First-principles data

An O atom (bonded to 2 In and 1 Ga; 3.63 Å from the defect) at an O vacancy holding two H (charge 0; as two H on metals; the missing O was bonded to 2 In and 2 Ga; nearest metals Ga at 1.8 Å, In at 2.1 Å, Ga at 2.4 Å, In at 2.5 Å and In at 3.6 Å) in a-InGaZnO4 (cooling rate 270 K/ps) was studied in HSE06 on r2SCAN geometries (remark: such values missed their lab check; a learned potential made the glass), where its oxygen-17 quadrupolar coupling C_Q equals 5.24 MHz.